Formula, Symmetry, Functional, Result
MgCu4Sn-type LaMgNi4, -, DFT (r2SCAN), electronic density of states at the Fermi level N(E_F) 0.63 per eV per atom
K2Hg2SbAs, P3m1, r2SCAN+rVV10, closest Hg–As contact distance 2.71 Å; closest Hg–Sb contact distance 2.72 Å; closest K–As contact distance 3.56 Å; closest K–Hg contact distance 3.57 Å